Simulation summary

crystal	symmetry	case	functional	remark	result
V5RuSi2	P-4m2	-	GGA-PBEsol	-	electronic density of states near the Fermi level (within about 0.2 eV) 0.504 states/eV per atom; G$_{VRH}$ 138.0 GPa; Hill-averaged Young's modulus 345.2 GPa; elastic tensor component C$_{11}$ 416.4 GPa; elastic tensor component C$_{12}$ 140.9 GPa; elastic tensor component C$_{13}$ 124.3 GPa
Si$_{4}$GeC$_{3}$	No. 215	+1.6% (001) biaxial strain	rMS-RPBEl	-	theoretical band-gap energy 0.0 eV
NbNi3	Pmmn	+1.6% biaxial strain in the (010) plane	HSE	-	electronic density of states near the Fermi level (within about 0.2 eV) 0.389 states/eV per atom; ΔE vs. the undeformed cell 7.931 meV atom⁻¹; average in-plane normal stress (+ tensile, − compressive) 6.580 GPa
Ga$_{5}$P$_{4}$Sb	No. 44	-	HSE	-	theoretical minimum direct energy gap 1.456 eV
La2SeO5	Aem2	-	HISS+SOC	-	theoretical minimum direct energy gap 5.417 eV
VCuAl$_{2}$	No. 123	-	r2SCAN-L	-	atomic volume 13 Å³ per atom
In$_{3}$Al$_{2}$Sb$_{2}$As$_{3}$	No. 160	uniaxial strain ε = -2% along [1$\bar{1}$00]	r²SCAN	-	atomic volume 29 Å³ per atom
GaScGe$_{2}$O$_{7}$	No. 5	-	SevenNet-l3i5 (machine-learned potential)	-	bulk modulus 138 GPa
Ga5P4As	I-4m2	-	GGA-PBEsol	-	atomic volume 21 Å³ per atom
Hf$_{2}$Pt$_{2}$GeSn	No. 160	-	MN15	-	theoretical band-gap energy 2.3 eV
Ga$_{6}$P$_{2}$As$_{3}$Sb	No. 25	-	GGA-PBEsol	-	formation enthalpy -0.3 eV atom⁻¹
inverse Heusler Mn$_{2}$RuSn	-	-1.5% biaxial strain parallel to (111), zero out-of-plane strain	GGA-PBEsol	doubtful	electronic density of states near the Fermi level (within about 0.2 eV) 0.493 states/eV per atom; Fermi velocity averaged over the Fermi surface 2.023 10⁵ m/s; spin polarisation in the vicinity of the Fermi level 91.65 %; largest on-site spin moment 3.050 Bohr magnetons; ΔE vs. the undeformed cell 9.040 meV atom⁻¹; average in-plane normal stress (+ tensile, − compressive) -7.277 GPa